Calculated properties

## ScNbO4 [C2/m]
PBEsol results
lowest optical phonon at the zone centre (negative if imaginary): 82.63 cm⁻¹
mean electronic relative permittivity: 4.663
mean lattice thermal conductivity at 300 K: 8.672 W/(m K)
mean lattice thermal conductivity at 300 K with a single isotope of each element: 8.675 W/(m K)
long-wavelength refractive index (mean over directions): 2.159

## Hf4PdAg [Cmmm]
PBEsol results
lowest optical phonon at the zone centre (negative if imaginary): 50.13 cm⁻¹

## BaSrZnTeO6 [F-43m]
r²SCAN results
lowest optical phonon at the zone centre (negative if imaginary): -59.16 cm⁻¹

## ScHgZnAl [F-43m]
PBEsol results
lowest optical phonon at the zone centre (negative if imaginary): 110.4 cm⁻¹

## Be3ZnSeTe3 [Pm], biaxially strained by +2% in the (100) plane, cell otherwise fixed
PET-OMAD-S (machine-learned potential) results
lowest optical phonon at the zone centre (negative if imaginary): 54.15 cm⁻¹

## Mn2B [I4/mcm]
r²SCAN results
lowest optical phonon at the zone centre (negative if imaginary): 229.9 cm⁻¹

## CaLa2Zn [P4/mmm], +1.6% biaxial strain in the (100) plane, other dimensions held
PBEsol results
lowest optical phonon at the zone centre (negative if imaginary): 72.38 cm⁻¹

## ZrTiMo2Si4 [Pm]
PBEsol results
lowest optical phonon at the zone centre (negative if imaginary): 145.2 cm⁻¹